{"compound": "stishovite (SiO2)", "space_group": "P42/mnm", "system": "(100) surface, 6.4 Å film", "experiment": "SiO2 (amorphous, fused silica): mean surface energy 0.3 J/m² (approximate, solid-vapour)", "method": "SevenNet-0 (machine-learned potential)", "surface energy [J/m2]": 1.07}
{"compound": "Sc₂ZnSiO₆", "space_group": "P2₁/c", "system": "neutral Si on the Zn site (SiZn), 40 atoms per supercell", "method": "PBEsol", "net spin moment of the cell [μB]": 1.999, "largest spin moment on one atom [μB]": 0.236}